DFT results

Within r²SCAN, the Mg-Au-Ga-Sn compound Mg4Au4GaSn3 (space group P-43m) is found to have a ρ of 8.380 g/cm³, an average nearest-neighbor distance ⟨d_NN⟩ of 2.740 Å, a length of lattice vector a of 6.381 Å and a mean distance between the tin site and the 4 closest atoms of 2.787 Å.

Within HSE, the potassium aluminum sulfide KAlS2 (space group Ama2) is found to have a ρ of 1.777 g/cm³, an average nearest-neighbor distance ⟨d_NN⟩ of 2.481 Å, a length of lattice vector a of 5.791 Å, a b of 12.26 Å, a unit-cell parameter c of 6.857 Å and an avg. distance from K to its 12 NNs of 3.735 Å.

Within r²SCAN, the hafnium vanadium nitride Hf2V2N3 (space group I4/mmm) is found to have a ρ of 10.43 g/cm³, an average nearest-neighbor distance ⟨d_NN⟩ of 2.060 Å, a length of lattice vector a of 4.419 Å, a unit-cell parameter c of 8.167 Å and a mean distance between the vanadium site and the 4 closest atoms of 2.126 Å.

Within GGA-PBEsol, Ag2MgGeTe4 (space group I-4) is found to have a ρ of 5.506 g/cm³, an average nearest-neighbor distance ⟨d_NN⟩ of 2.673 Å, a length of lattice vector a of 6.313 Å, a unit-cell parameter c of 12.46 Å and a mean distance between the silver site and the 4 closest atoms of 2.745 Å.

the calcium lead telluride CaPbTe2 (space group R-3m) was studied in r²SCAN, where its ρ equals 6.145 g/cm³, its average nearest-neighbor distance ⟨d_NN⟩ equals 3.221 Å, its length of lattice vector a equals 4.568 Å, its unit-cell parameter c equals 22.54 Å and its mean distance between the calcium site and the 6 closest atoms equals 3.203 Å.

HgIn4As4O (space group R3m) was studied in r²SCAN, where its ρ equals 6.127 g/cm³, its average nearest-neighbor distance ⟨d_NN⟩ equals 2.496 Å, its length of lattice vector a equals 4.259 Å, its unit-cell parameter c equals 50.49 Å and its mean distance between the oxygen site and the 4 closest atoms equals 2.430 Å.

Zr4B2TeSe (space group P-6m2) was studied in r²SCAN, where its ρ equals 6.659 g/cm³, its average nearest-neighbor distance ⟨d_NN⟩ equals 2.554 Å, its length of lattice vector a equals 3.617 Å, its unit-cell parameter c equals 13.05 Å and its mean distance between the boron site and the 6 closest atoms equals 2.442 Å.

MgIn2Se3S (space group P1) was studied in r²SCAN, where its ρ equals 4.424 g/cm³, its average nearest-neighbor distance ⟨d_NN⟩ equals 2.524 Å, its length of lattice vector a equals 5.814 Å, its b equals 5.853 Å, its unit-cell parameter c equals 7.069 Å and its avg. distance from Se to its 3 NNs equals 2.596 Å.